{"formula": "orthorhombic calcium titanium oxide", "case": "neutral Va_O, O-rich", "xc": "r²SCAN", "energy of formation [eV]": 5.68}